Computed values

At the PBEsol ΔSCF on r2SCAN+rVV10 geometries level, a C atom (bonded to H and 2 C; C-C 1.35 to 1.50 Å) of gaseous 1-ethylcyclopentadiene (EtCpH) (in the isolated-molecule limit) shows a C 1s CEBE (vs. vacuum, calibrated to one measured line) of 289.80 eV and a C 1s CLS relative to C coordinated to 4 H in an isolated CH<sub>4</sub> molecule of -1.04 eV.
According to rev-vdW-DF2, the band of the antisymmetric Si-O stretch of O bonded to two Si (one mode per cell) at the reacting site after the step O-H* + Si(nPr)(OMe)3 → O-Si(nPr)(OMe)2* + MeOH on amorphous SiO2 with 4.1 OH per nm² (1.5 nm² cell) (remark: not checked against measurements; one small patch, and a learned potential made the glass; the product may have lower forms) has an IR intensity per cell with the field normal to the surface of 160 km/mol.
According to HSE06 on r2SCAN geometries, a Ga atom (bonded to 4 O; 2.42 Å from the defect) at interstitial H (charge -1; as a hydroxyl; nearest metals Ga at 2.2 Å, Ga at 2.4 Å, Zn at 2.4 Å, Zn at 2.6 Å and Zn at 2.7 Å) in amorphous Ga-Zn oxide (Ga:Zn = 1:1) (remark: such values missed their lab check; a learned potential made the glass; metals trap two of the electrons, and in HSE06 such forms are almost never as stable as charge +1; includes a lasting rearrangement of the glass) has a ⁷¹Ga QCC (C_Q) of 18.8 MHz.
According to rev-vdW-DF2, CHCHCCHCH(a) → CHCHCCH(a) + CH(a) on the copper (111) surface (remark: not checked against measurements) has a reaction energy with each species adsorbed separately of 1.51 eV.
At the detailed balance with unit sticking on RPBE//rev-vdW-DF2 level, BHCl<sub>2</sub>/Rh(211) (remark: the same calculation in rev-vdW-DF2 missed its lab check on binding energies; some starts fell apart, so it may be short-lived) shows a log10 of the rate constant for desorption in s⁻¹ at 200 °C of 5.5, a log10 of the rate constant for desorption in s⁻¹ at 300 °C of 7.5 and a log10 of the rate constant for desorption in s⁻¹ at 400 °C of 8.8.
According to PBEsol, B-substituted wurtzite GaN (4.17% cation-site substitution) (ε = -2% (biaxial), (0001) film, Ga<sub>46</sub>B<sub>2</sub>N<sub>48</sub> SQS supercell, collective wurtzite-to-wurtzite inversion via the layered-hexagonal geometry) (remark: the same calculation in r2SCAN+rVV10 missed its lab check; real films switch at far lower fields) has an intrinsic coercive field from the maximum slope of the switching path, forward of 47.9 MV/cm and an E<sub>c</sub> (intrinsic, max. path slope, backward) of 47.7 MV/cm.
According to PBEsol (partly with r2SCAN force constants) + T-matrix and Boltzmann transport, a C-on-B substitution in zinc blende BP (F-43m) (neutral charge state, 1 unpaired electron, defect concentration 1 × 10²⁰ cm⁻³, T = 300 K, RTA) (remark: the same calculation in r2SCAN missed its lab check; leaves out scattering by the defect's spin or reorientation; from a small supercell, whose images affect the defect strongly; sensitive to a small gap between the defect's levels) has a phonon frequency at 50% thermal conductivity accumulation of 5.1 THz and a phonon mean free path at 50% cumulative thermal conductivity of 670 nm.
At the ωB97M-V//ωB97X-D3(BJ) level, an intermediate of the gas-phase protolysis Pt(CH3)3Cp + HCl → Pt(CH3)2CpCl + CH4 (singlet electronic state, Pt still bonded to C and H newly bonded to C, no other reacting bonds present) (remark: not checked against measurements) shows a ΔH(298 K) relative to separated reactants of 120.2 kJ mol⁻¹.
At the r2SCAN+rVV10 level, the ligand transfer F* + HCl → Cl* + HF, which hands Cl to the added Zr atom (originally bonded to 6 F) on β-ZrF<sub>4</sub>(100) + 1 ZrF<sub>4</sub> unit (1.54 nm² supercell) (remark: the saddle may be that of another motion) shows a Bader charge of the reacting F atom at the transition state of -0.70 e, a Bader charge of the reacting H atom at the transition state of 0.52 e and a Bader charge of the reacting Cl atom at the transition state of -0.47 e.
At the r2SCAN+rVV10 level, the reaction H2Se(g) → SeH* + H* (dissociative adsorption) at the two atoms of one dimer (bare Si and bare Si) on otherwise H-passivated Si(001)-2×1 surface (2.36 nm² supercell) shows a zero-point vibrational energy (ZPVE) correction to the adsorption energy of the reactant before it reacts of 0.07 eV and a zero-point correction to ΔE<sub>rxn</sub>, from the separated reactants to the product of 0.08 eV.
At the r2SCAN+rVV10 level, AlEt3 adsorbed on bare monoclinic ZrO2(-111) (coverage 0.75 × 10¹⁴ cm⁻², molecular state) shows a Bader net charge on the adsorbed molecule or its fragments of 0.11 e and an E<sub>vac</sub>(after adsorption) − E<sub>vac</sub>(before adsorption) of 0.01 eV.
According to rev-vdW-DF2, the reaction HCl* → Cl* + H* on Ru/Si-terminated CsCl-type RuSi(110) has a breaking Cl-H bond distance at the TS of 1.51 Å, a transition-state imaginary-mode wavenumber with immobile slab atoms, sign dropped of 477 1/cm, a transition-state net Bader charge of the adsorbate of -0.18 e and a ZPE correction to the forward barrier of -0.11 eV.